## CuMoO3 in No. 15
r²SCAN+U results
remark: not an altermagnet
spin polarisation of a current along its best direction: 0.00 %
largest altermagnetic splitting: 0.00 eV
mean altermagnetic splitting: 0.000 eV